Calculated properties

- Pt3Ga2 in P-3m1: PET-MAD-S 1.6 (machine-learned potential) (remark: doubtful: this method may have relaxed the cell to another structure than the given one) wavenumber of the lowest-lying optical phonon at the Brillouin zone centre (negative if imaginary) 73.16 1/cm
- cubic In2Ge2O7: r²SCAN conduction-band effective mass 0.22 m0
- MgTa2B6 in P6/mmm: GAM (remark: without LO-TO splitting) highest Γ-point phonon frequency 1004 1/cm
- BaMgAgGa in R3m, at p = 3 GPa: r²SCAN a-axis length 4.643 angstrom, lattice parameter c 16.97 angstrom, mass density 5.332 g cm⁻³, average nearest-neighbor distance 2.854 angstrom, shortest Ag–X distance (X in the first shell) 2.714 angstrom, longest Ag bond length in the first coordination shell 2.862 angstrom